GGA-PBEsol run on Ba2ZnIn (#123) finished: elastic Debye temperature = 174.9 K
GGA-PBEsol run on BaAuCuZn (R3m) finished: elastic Debye temperature = 186.4 K
GGA-PBEsol run on Y2Se3 (#167) finished: elastic Debye temperature = 223.1 K
GGA-PBEsol run on Ta2NbSi6 (C222) finished: elastic Debye temperature = 583.8 K